Simulation summary

Within SCAN+rVV10, the (11-20) surface plane of Be<sub>2</sub>MgS<sub>5</sub>Zn<sub>2</sub> (R3m, No. 160) (7.3 Å thin film) (remark: doubtful: it includes the strain energy of another functional's geometry) is found to have a surface energy γ of 0.6 J/m².
The (110) surface plane of BiIn<sub>2</sub>Te (Cmcm, No. 63) (9.1 Å thin film) was studied in PBEsol, where its surface energy γ equals 0.3 J/m².
The (010) surface plane of AuSbSrTe<sub>3</sub> (P2<sub>1</sub>/m, No. 11) (6.6 Å thin film) was studied in PBEsol, where its surface energy γ equals 0.4 J/m².
Within PBEsol, the (110) surface plane of AgCuLaY (F-43m, No. 216) (12.7 Å thin film) is found to have a surface energy γ of 1.0 J/m².